When NbMoIr3Co3 (Pm) is calculated with PBE, the average distance from the Nb site to its 12 nearest neighbors is 2.686 Å.